1. tetragonal Fe$_{4}$Ir(110) slab in I4/m, #87, slab thickness = 4.6 Å: HSE06 calculated energy gap 0.00 eV
2. orthorhombic Y$_{2}$NiP(010) slab in Amm2, #38, slab thickness = 11.6 Å: PBEsol electronic DOS in a window of about ±0.2 eV centered on the Fermi energy 0.938 states/eV per atom
3. monoclinic BaV$_{3}$O$_{8}$ in P2$_{1}$/m, #11, substitutional La impurity at the Ba site, 1 in every 4 substituted: r2SCAN energy of substitution -0.12 eV
4. RbSr2TaO5 in Immm: HSE06 calculated E$_{g}$^dir 5.048 eV
5. orthorhombic RbLiO(100) slab in Pnma, #62, slab thickness = 9.7 Å: WC VBM depth below vacuum 2.10 eV
6. hexagonal Sc$_{3}$Pd$_{2}$Zn$_{3}$ in P$\bar{6}$2m, #189, neutral native Pd interstitial, 24-atom cell, chemical potentials of the pure elements: PBEsol formation energy -1.49 eV
7. tetragonal ScRhAu$_{2}$(100) slab in I4/mmm, #139, slab thickness = 5.8 Å: HSE12 calculated energy gap 0.00 eV
8. triclinic Ru$_{2}$TaNbC$_{3}$ in P$\bar{1}$, #2: r2SCAN mean interatomic distance between niobium and its 5 nearest neighbouring atoms 2.232 Å